Relaxed structures from a DFT study of RhCl(CO)2 adsorbed on Rh(100)

They can include metastable forms and reference structures, such as a clean host or a free molecule. Learned potentials proposed many of the starting structures, and made any amorphous part.

A slab (C2ClO2Rh81), relaxed in rev-vdW-DF2 with the first 48 atoms held:
86
Lattice="10.7803 0 0 0 10.7803 0 0 0 25" pbc="T T F"
Rh 0 0 6
Rh 2.695 0 6
Rh 5.39 0 6
Rh 8.085 0 6
Rh 0 2.695 6
Rh 2.695 2.695 6
Rh 5.39 2.695 6
Rh 8.085 2.695 6
Rh 0 5.39 6
Rh 2.695 5.39 6
Rh 5.39 5.39 6
Rh 8.085 5.39 6
Rh 0 8.085 6
Rh 2.695 8.085 6
Rh 5.39 8.085 6
Rh 8.085 8.085 6
Rh 1.347 1.347 7.906
Rh 4.043 1.347 7.906
Rh 6.738 1.347 7.906
Rh 9.433 1.347 7.906
Rh 1.347 4.043 7.906
Rh 4.043 4.043 7.906
Rh 6.738 4.043 7.906
Rh 9.433 4.043 7.906
Rh 1.347 6.738 7.906
Rh 4.043 6.738 7.906
Rh 6.738 6.738 7.906
Rh 9.433 6.738 7.906
Rh 1.347 9.433 7.906
Rh 4.043 9.433 7.906
Rh 6.738 9.433 7.906
Rh 9.433 9.433 7.906
Rh 0 0 9.811
Rh 2.695 0 9.811
Rh 5.39 0 9.811
Rh 8.085 0 9.811
Rh 0 2.695 9.811
Rh 2.695 2.695 9.811
Rh 5.39 2.695 9.811
Rh 8.085 2.695 9.811
Rh 0 5.39 9.811
Rh 2.695 5.39 9.811
Rh 5.39 5.39 9.811
Rh 8.085 5.39 9.811
Rh 0 8.085 9.811
Rh 2.695 8.085 9.811
Rh 5.39 8.085 9.811
Rh 8.085 8.085 9.811
Rh 1.348 1.346 11.732
Rh 4.042 1.349 11.715
Rh 6.736 1.347 11.731
Rh 9.432 1.345 11.738
Rh 1.333 4.028 11.745
Rh 4.042 4.044 11.722
Rh 6.752 4.029 11.745
Rh 9.432 4.049 11.737
Rh 1.336 6.741 11.747
Rh 4.043 6.735 11.726
Rh 6.749 6.742 11.747
Rh 1.353 9.438 11.728
Rh 4.042 9.427 11.722
Rh 6.733 9.439 11.729
Rh 9.433 9.417 11.725
Rh 9.432 6.74 11.754
Rh 2.716 8.085 13.547
Rh 5.367 8.085 13.548
Rh 0.033 10.767 13.533
Rh 8.051 10.769 13.535
Rh 2.718 0.005 13.551
Rh 5.366 0.007 13.55
Rh 0.049 2.71 13.613
Rh 2.715 2.695 13.555
Rh 5.369 2.695 13.554
Rh 8.035 2.713 13.612
Rh 0.008 5.375 13.559
Rh 2.704 5.385 13.556
Rh 5.381 5.385 13.556
Rh 8.076 5.378 13.56
Rh 0.059 8.036 13.683
Rh 8.027 8.042 13.682
Cl 9.428 1.866 15.413
Rh 9.449 9.575 15.481
C 0.153 8.201 15.613
C 7.871 8.309 15.597
O 0.626 7.853 16.635
O 7.346 8.039 16.617

A slab (C2ClO2Rh81), relaxed in rev-vdW-DF2 with the first 48 atoms held:
86
Lattice="10.7803 0 0 0 10.7803 0 0 0 25" pbc="T T F"
Rh 0 0 6
Rh 2.695 0 6
Rh 5.39 0 6
Rh 8.085 0 6
Rh 0 2.695 6
Rh 2.695 2.695 6
Rh 5.39 2.695 6
Rh 8.085 2.695 6
Rh 0 5.39 6
Rh 2.695 5.39 6
Rh 5.39 5.39 6
Rh 8.085 5.39 6
Rh 0 8.085 6
Rh 2.695 8.085 6
Rh 5.39 8.085 6
Rh 8.085 8.085 6
Rh 1.347 1.347 7.906
Rh 4.043 1.347 7.906
Rh 6.738 1.347 7.906
Rh 9.433 1.347 7.906
Rh 1.347 4.043 7.906
Rh 4.043 4.043 7.906
Rh 6.738 4.043 7.906
Rh 9.433 4.043 7.906
Rh 1.347 6.738 7.906
Rh 4.043 6.738 7.906
Rh 6.738 6.738 7.906
Rh 9.433 6.738 7.906
Rh 1.347 9.433 7.906
Rh 4.043 9.433 7.906
Rh 6.738 9.433 7.906
Rh 9.433 9.433 7.906
Rh 0 0 9.811
Rh 2.695 0 9.811
Rh 5.39 0 9.811
Rh 8.085 0 9.811
Rh 0 2.695 9.811
Rh 2.695 2.695 9.811
Rh 5.39 2.695 9.811
Rh 8.085 2.695 9.811
Rh 0 5.39 9.811
Rh 2.695 5.39 9.811
Rh 5.39 5.39 9.811
Rh 8.085 5.39 9.811
Rh 0 8.085 9.811
Rh 2.695 8.085 9.811
Rh 5.39 8.085 9.811
Rh 8.085 8.085 9.811
Rh 1.348 1.349 11.727
Rh 6.747 1.345 11.736
Rh 4.055 1.36 11.746
Rh 9.43 1.351 11.741
Rh 1.344 4.042 11.732
Rh 4.04 4.046 11.741
Rh 9.432 4.045 11.733
Rh 1.352 6.739 11.723
Rh 4.053 6.726 11.745
Rh 6.738 6.738 11.729
Rh 9.431 6.737 11.728
Rh 1.351 9.432 11.72
Rh 4.042 9.433 11.727
Rh 6.734 9.435 11.727
Rh 9.436 9.433 11.719
Rh 6.738 4.029 11.756
Rh 5.391 8.112 13.548
Rh 8.094 8.089 13.549
Rh 5.387 10.762 13.55
Rh 0.028 2.691 13.567
Rh 2.673 2.694 13.552
Rh 8.102 2.675 13.596
Rh 0 5.402 13.55
Rh 2.666 5.398 13.556
Rh 8.102 5.413 13.556
Rh 0.002 8.088 13.552
Rh 2.688 8.092 13.553
Rh 8.093 10.745 13.553
Rh 0.007 10.769 13.552
Rh 2.69 10.775 13.553
Rh 5.327 2.641 13.691
Rh 5.343 5.46 13.686
Rh 6.784 4.072 15.514
C 5.275 2.65 15.613
C 5.524 5.63 15.627
Cl 8.674 2.641 15.912
O 4.85 2.28 16.644
O 5.186 6.23 16.584

A slab (C2ClO2Rh81), relaxed in rev-vdW-DF2 with the first 48 atoms held:
86
Lattice="10.7803 0 0 0 10.7803 0 0 0 25" pbc="T T F"
Rh 0 0 6
Rh 2.695 0 6
Rh 5.39 0 6
Rh 8.085 0 6
Rh 0 2.695 6
Rh 2.695 2.695 6
Rh 5.39 2.695 6
Rh 8.085 2.695 6
Rh 0 5.39 6
Rh 2.695 5.39 6
Rh 5.39 5.39 6
Rh 8.085 5.39 6
Rh 0 8.085 6
Rh 2.695 8.085 6
Rh 5.39 8.085 6
Rh 8.085 8.085 6
Rh 1.347 1.347 7.906
Rh 4.043 1.347 7.906
Rh 6.738 1.347 7.906
Rh 9.433 1.347 7.906
Rh 1.347 4.043 7.906
Rh 4.043 4.043 7.906
Rh 6.738 4.043 7.906
Rh 9.433 4.043 7.906
Rh 1.347 6.738 7.906
Rh 4.043 6.738 7.906
Rh 6.738 6.738 7.906
Rh 9.433 6.738 7.906
Rh 1.347 9.433 7.906
Rh 4.043 9.433 7.906
Rh 6.738 9.433 7.906
Rh 9.433 9.433 7.906
Rh 0 0 9.811
Rh 2.695 0 9.811
Rh 5.39 0 9.811
Rh 8.085 0 9.811
Rh 0 2.695 9.811
Rh 2.695 2.695 9.811
Rh 5.39 2.695 9.811
Rh 8.085 2.695 9.811
Rh 0 5.39 9.811
Rh 2.695 5.39 9.811
Rh 5.39 5.39 9.811
Rh 8.085 5.39 9.811
Rh 0 8.085 9.811
Rh 2.695 8.085 9.811
Rh 5.39 8.085 9.811
Rh 8.085 8.085 9.811
Rh 4.037 1.347 11.72
Rh 6.741 1.346 11.715
Rh 9.436 1.347 11.72
Rh 1.346 1.357 11.725
Rh 4.037 4.038 11.735
Rh 6.731 4.045 11.733
Rh 9.441 4.046 11.725
Rh 1.343 6.745 11.742
Rh 4.048 6.737 11.746
Rh 6.743 6.735 11.735
Rh 9.42 6.745 11.745
Rh 1.341 9.435 11.729
Rh 4.038 9.43 11.723
Rh 6.735 9.425 11.741
Rh 9.417 9.426 11.739
Rh 1.365 4.063 11.757
Rh 5.384 0.025 13.538
Rh 5.393 2.651 13.542
Rh 8.094 2.686 13.546
Rh 8.103 5.369 13.546
Rh -0.001 0.006 13.554
Rh 2.686 0.011 13.552
Rh 8.089 0.02 13.552
Rh 2.691 2.676 13.559
Rh 10.778 2.691 13.553
Rh 10.756 5.392 13.557
Rh 2.67 8.122 13.569
Rh 5.348 8.124 13.566
Rh 8.109 8.085 13.635
Rh 10.778 8.098 13.56
Rh 5.461 5.283 13.656
Rh 2.649 5.391 13.698
Rh 4.261 6.75 15.511
C 5.372 5.033 15.576
C 2.454 5.885 15.582
Cl 6.453 8.185 15.675
O 1.772 5.778 16.542
O 5.648 4.435 16.551

A slab (C2ClO2Rh81), relaxed in rev-vdW-DF2 with the first 48 atoms held:
86
Lattice="10.7803 0 0 0 10.7803 0 0 0 25" pbc="T T F"
Rh 0 0 6
Rh 2.695 0 6
Rh 5.39 0 6
Rh 8.085 0 6
Rh 0 2.695 6
Rh 2.695 2.695 6
Rh 5.39 2.695 6
Rh 8.085 2.695 6
Rh 0 5.39 6
Rh 2.695 5.39 6
Rh 5.39 5.39 6
Rh 8.085 5.39 6
Rh 0 8.085 6
Rh 2.695 8.085 6
Rh 5.39 8.085 6
Rh 8.085 8.085 6
Rh 1.347 1.347 7.906
Rh 4.043 1.347 7.906
Rh 6.738 1.347 7.906
Rh 9.433 1.347 7.906
Rh 1.347 4.043 7.906
Rh 4.043 4.043 7.906
Rh 6.738 4.043 7.906
Rh 9.433 4.043 7.906
Rh 1.347 6.738 7.906
Rh 4.043 6.738 7.906
Rh 6.738 6.738 7.906
Rh 9.433 6.738 7.906
Rh 1.347 9.433 7.906
Rh 4.043 9.433 7.906
Rh 6.738 9.433 7.906
Rh 9.433 9.433 7.906
Rh 0 0 9.811
Rh 2.695 0 9.811
Rh 5.39 0 9.811
Rh 8.085 0 9.811
Rh 0 2.695 9.811
Rh 2.695 2.695 9.811
Rh 5.39 2.695 9.811
Rh 8.085 2.695 9.811
Rh 0 5.39 9.811
Rh 2.695 5.39 9.811
Rh 5.39 5.39 9.811
Rh 8.085 5.39 9.811
Rh 0 8.085 9.811
Rh 2.695 8.085 9.811
Rh 5.39 8.085 9.811
Rh 8.085 8.085 9.811
Rh 1.357 1.348 11.719
Rh 6.735 1.345 11.732
Rh 4.057 1.361 11.733
Rh 9.433 1.35 11.722
Rh 4.04 4.04 11.732
Rh 9.432 4.034 11.736
Rh 1.336 4.056 11.741
Rh 1.349 6.74 11.721
Rh 4.045 6.738 11.722
Rh 6.729 6.737 11.736
Rh 9.418 6.723 11.745
Rh 1.338 9.423 11.731
Rh 4.043 9.442 11.719
Rh 6.751 9.421 11.741
Rh 9.435 9.434 11.721
Rh 6.744 4.049 11.775
Rh 0.014 0.014 13.549
Rh 0.038 2.673 13.549
Rh 2.68 5.396 13.545
Rh 2.709 8.099 13.549
Rh 5.368 8.123 13.549
Rh 8.091 10.766 13.545
Rh 2.699 0.004 13.553
Rh 5.383 0.006 13.552
Rh 2.701 2.688 13.552
Rh 5.378 2.683 13.585
Rh 0.029 5.361 13.585
Rh 8.053 5.358 13.599
Rh 0.045 8.13 13.581
Rh 8.056 8.114 13.585
Rh 8.184 2.596 13.689
Rh 5.291 5.489 13.689
Cl 9.504 6.809 15.185
Rh 6.665 3.97 15.375
C 8.177 2.652 15.671
C 5.345 5.48 15.671
O 8.732 2.242 16.624
O 4.933 6.033 16.623

A slab (C2ClO2Rh81), relaxed in rev-vdW-DF2 with the first 48 atoms held:
86
Lattice="10.7803 0 0 0 10.7803 0 0 0 25" pbc="T T F"
Rh 0 0 6
Rh 2.695 0 6
Rh 5.39 0 6
Rh 8.085 0 6
Rh 0 2.695 6
Rh 2.695 2.695 6
Rh 5.39 2.695 6
Rh 8.085 2.695 6
Rh 0 5.39 6
Rh 2.695 5.39 6
Rh 5.39 5.39 6
Rh 8.085 5.39 6
Rh 0 8.085 6
Rh 2.695 8.085 6
Rh 5.39 8.085 6
Rh 8.085 8.085 6
Rh 1.347 1.347 7.906
Rh 4.043 1.347 7.906
Rh 6.738 1.347 7.906
Rh 9.433 1.347 7.906
Rh 1.347 4.043 7.906
Rh 4.043 4.043 7.906
Rh 6.738 4.043 7.906
Rh 9.433 4.043 7.906
Rh 1.347 6.738 7.906
Rh 4.043 6.738 7.906
Rh 6.738 6.738 7.906
Rh 9.433 6.738 7.906
Rh 1.347 9.433 7.906
Rh 4.043 9.433 7.906
Rh 6.738 9.433 7.906
Rh 9.433 9.433 7.906
Rh 0 0 9.811
Rh 2.695 0 9.811
Rh 5.39 0 9.811
Rh 8.085 0 9.811
Rh 0 2.695 9.811
Rh 2.695 2.695 9.811
Rh 5.39 2.695 9.811
Rh 8.085 2.695 9.811
Rh 0 5.39 9.811
Rh 2.695 5.39 9.811
Rh 5.39 5.39 9.811
Rh 8.085 5.39 9.811
Rh 0 8.085 9.811
Rh 2.695 8.085 9.811
Rh 5.39 8.085 9.811
Rh 8.085 8.085 9.811
Rh 1.359 1.345 11.722
Rh 4.041 1.346 11.718
Rh 6.723 1.337 11.716
Rh 9.432 1.357 11.745
Rh 4.041 4.045 11.726
Rh 6.753 4.033 11.745
Rh 9.436 4.054 11.744
Rh 1.35 6.738 11.73
Rh 4.047 6.739 11.723
Rh 6.745 6.731 11.733
Rh 9.432 6.736 11.738
Rh 1.339 9.446 11.741
Rh 4.044 9.429 11.721
Rh 6.747 9.438 11.739
Rh 9.434 9.427 11.726
Rh 1.335 4.027 11.755
Rh 5.366 2.69 13.549
Rh 0.008 8.1 13.548
Rh 0.022 2.731 13.612
Rh 2.713 2.686 13.554
Rh 8.023 2.699 13.585
Rh 2.73 5.393 13.55
Rh 5.388 5.395 13.551
Rh 8.058 5.42 13.59
Rh 2.708 8.091 13.554
Rh 5.387 8.082 13.556
Rh 8.077 8.074 13.555
Rh 8.043 10.733 13.581
Rh 0.041 10.754 13.584
Rh 2.716 10.778 13.553
Rh 5.371 10.776 13.552
Rh 0.083 5.477 13.668
Cl 9.427 1.235 15.22
Rh 9.365 4.158 15.457
C 0.163 5.399 15.645
O 0.766 5.824 16.561
C 8.206 4.908 16.704
O 7.498 5.426 17.454
